crystal  symmetry  case  functional  remark  result
ferroelectric orthorhombic hafnium(IV) oxide  -  Y_Hf, N↑ − N↓ equivalent to 2 μB at q = +1 and 1 μB at q = 0  DD-r²SCAN  the same atoms are lower as another defect; the host itself traps this carrier about as well  transition level above valence band (+1/0) 0.86 eV; transition level below conduction band (+1/0) 6.02 eV
aqueous cleavage of the Zn-O bond of Zn(OH)(H2O)2-OGa(OH)2(H2O) (a cluster model of an oxide of In, Ga, Zn or Sn, such as IGZO or ITO) by H2O2 (keeping its O-O bond)  -  microsolvated by 3 extra waters, 1 mol/L etchant, metal binds the entering ligand first  r²SCAN-D4/SMD//B3LYP-D4  this method missed its lab check; the metal has fewer neighbors than in many solids, so may react far more easily than its film; the metal may hold too few waters; ωB97M-V's barriers on metals are below measured ones; forms with a further bridge, which can be much lower, were left out  Gibbs energy barrier at 25 °C (largest rise from the reactants or any minimum reached first) 16.1 kJ/mol; log10 of the Eyring rate per bond in s⁻¹ (25 °C, 1 mol/L of etchant) 10.0
gas-phase dissociative ionization e⁻ + Ir(MeCp)(C2H4) → Ir(MeCp) + C2H4⁺ + 2 e⁻  -  -  B2GP-PLYP-D3(BJ)//ωB97X-D3(BJ)  not checked against measurements  thermochemical threshold energy at 0 K 13.53 eV
gaseous RhOF  -  name: fluorooxorhodium  binary-encounter-Bethe (BEB) theory on Hartree-Fock orbitals with an ωB97M-V threshold  not checked against measurements; Hartree-Fock's electronic state may differ from DFT's  electron-impact ionization rate coefficient (Maxwellian electrons, kT = 2 eV) 8.1e-17 m³/s; electron-impact ionization rate coefficient (Maxwellian electrons, kT = 3 eV) 8.2e-16 m³/s; electron-impact ionization rate coefficient (Maxwellian electrons, kT = 5 eV) 6.4e-15 m³/s; electron-impact ionization rate coefficient (Maxwellian electrons, kT = 10 eV) 3.9e-14 m³/s
aqueous cleavage of the Si-O bond of SiF3-OH by OH⁻  -  3 extra explicit H2O, [etchant] = 1 M, associative pathway  ωB97M-V/SMD//B3LYP-D4  this method missed its lab check  Gibbs energy barrier at 25 °C (largest rise from the reactants or any minimum reached first) 68.0 kJ/mol; log10 of the Eyring rate per bond in s⁻¹ (25 °C, 1 mol/L of etchant) 0.9
single gas-phase pair of neutral Cr and Zr atoms  -  for the lowest state found, signed by the polarity of the zirconium end  scalar-relativistic r²SCAN  -  dipole moment (0.25 Å apart) 3.96 D; dipole moment (0.3 Å apart) 3.75 D; dipole moment (0.35 Å apart) 2.31 D; dipole moment (0.4 Å apart) 1.64 D; dipole moment (0.45 Å apart) -0.11 D; dipole moment (0.5 Å apart) -2.40 D
aq. H2O2 oxidation of Ge(OH)2F-SiH3 (Ge-Si bond, SiGe cluster model)  -  microsolvated by 3 additional H2O, c(etchant) = 1 mol/L, oxidation in multiple steps  r²SCAN-D4/SMD//B3LYP-D4  this method missed its lab check; the change with temperature is unreliable; ωB97M-V's barriers for Ge and SiGe are far above those from measured etch rates  log10 of the Eyring rate per bond in s⁻¹ (80 °C, 1 mol/L of etchant) 6.1
O atom transfer from adsorbed OSiO to the Al-terminated θ-CuAl2(001) surface, leaving SiO*  -  -  harmonic transition-state theory on rev-vdW-DF2  this method missed its lab check on barriers  log10 of the backward rate constant in s⁻¹ (300 °C, per site at unit coverages) 5.9
single gas-phase pair of neutral Ne and Se atoms  -  lowest-energy state found, with respect to the isolated atoms  scalar-relativistic r²SCAN  not checked against measurements  interaction energy (2.8 Å apart) 0.061 eV; interaction energy (3 Å apart) 0.018 eV
wurtzite AlN with Ti on 8.33% of the cation sites and C on 8.33% of the anion sites  -  stress-free, one quasi-random Al44Ti4C4N44 cell, single domain  r²SCAN+rVV10  this method missed its lab check  piezoelectric constant d33 7.3 pm/V; piezoelectric constant d31 -2.8 pm/V; piezoelectric constant d15 -2.1 pm/V; piezoelectric constant d33,f of a clamped film (along c) 5.36 pm/V
gas-phase reaction TaF5 → TaF4 + F  -  -  a collision-limit estimate on ωB97M-V//PBE0-D3(BJ)  not checked against measurements  log10 of an upper bound on the high-pressure rate constant in s⁻¹ (200 °C) -45.5; log10 of an upper bound on the high-pressure rate constant in s⁻¹ (300 °C) -34.5; log10 of an upper bound on the high-pressure rate constant in s⁻¹ (400 °C) -26.7
a-InGaZnO4 obtained at a quenching rate of 270 K ps⁻¹  -  O atom (neighbours Ga at 1.85 Å (which has 5 O), In at 2.09 Å (6 O), In at 2.11 Å (5 O); 2.78 Å from the defect) at an O vacancy holding two H (charge 0; as two H on metals; the missing O was bonded to 2 In and 2 Zn; nearest metals Zn at 1.8 Å, Zn at 2.0 Å, In at 2.2 Å, Ga at 3.4 Å and Ga at 3.5 Å)  DFT (r2SCAN)  not checked against measurements; a learned potential made the glass; includes a lasting rearrangement of the glass; with the core hole its sign may differ  initial-state O 1s binding-energy shift (relative to its element's mean in the defect-free film) -0.80 eV; initial-state O 1s binding-energy shift (relative to the same atom without the defect) -0.82 eV
cubic titanium(III) nitride  Fm-3m  freestanding 3.06 nm thick membrane with (111) surface orientation, made, thickness 25 atomic layers, two Ti-terminated surfaces, T = 300 K, I ∥ [1-21]  DFT (r2SCAN)  not checked against measurements; magnetic here, unlike the bulk, perhaps spuriously  ballistic conductance per width (Fermi level shifted by -0.2 eV) 25.3 G₀/nm; ballistic conductance per width (Fermi level shifted by -0.1 eV) 26.7 G₀/nm; ballistic conductance per width (Fermi level shifted by +0.1 eV) 29.0 G₀/nm; ballistic conductance per width (Fermi level shifted by +0.2 eV) 30.5 G₀/nm
the reaction W((CH3)3CN)2(N(CH3)2)2* + H* → W((CH3)3CN)2(N(CH3)2)* + HN(CH3)2* on W(110)  -  -  rev-vdW-DF2  -  W-N distance in the transition state (breaking bond) 3.23 Å; N-H distance in the transition state (forming bond) 1.33 Å; magnitude of the transition state's imaginary frequency (rigid slab) 1085 cm-1; net Bader charge on the adsorbate in the transition state -1.20 e; zero-point correction to the forward barrier -0.04 eV
the gas-phase dissociation NO → N + O  -  -  PBE0-D3(BJ)//ωB97X-D3(BJ)  not checked against measurements  bond dissociation energy at 0 K 6.51 eV
hydrolytic scission, facilitated by aqueous H3PO4, of the silicon–nitrogen bond in SiH2(NH2)-NHSiH3 (a cluster representing hydrogen-rich nitride or polysilazane)  -  3 extra explicit H2O, [etchant] = 1 M, associative pathway  PBE0-D3(BJ)/SMD//B3LYP-D4  this method missed its lab check  Gibbs energy of the reactant complex relative to the separated reactants (25 °C) -3.2 kJ/mol; Gibbs energy of the first transition state relative to the separated reactants (Si-O forms, 25 °C) 9.8 kJ/mol; Gibbs energy of the first intermediate relative to the separated reactants (adduct, 25 °C) -30.3 kJ/mol; Gibbs energy of the second transition state relative to the separated reactants (2 H transfers, 25 °C) -4.6 kJ/mol; Gibbs energy of the second intermediate relative to the separated reactants (adduct, 25 °C) -41.6 kJ/mol; Gibbs energy of the third transition state relative to the separated reactants (Si-O forms, 25 °C) -7.1 kJ/mol